DFT results

According to HSE, interstitial F neighboring a substitutional Mn impurity at the Ga site in wurtzite gallium mononitride (#186) (charge 0, spin 3/2, about Cs symmetry, nucleus: Mn with 1 F at 1.82 Å and 4 N at 1.92 to 2.02 Å, part of the defect and with the most spin) (remark: transition-metal guests' couplings missed their lab check; the orbital term is left out, and may be large) has a principal ⁵⁵Mn hyperfine value (smallest in size) of -49.9 MHz, a principal ⁵⁵Mn hyperfine value (middle in size) of -90.4 MHz, a principal ⁵⁵Mn hyperfine value (largest in size) of -130 MHz and a core-polarization part of the isotropic ⁵⁵Mn hyperfine coupling of -273 MHz.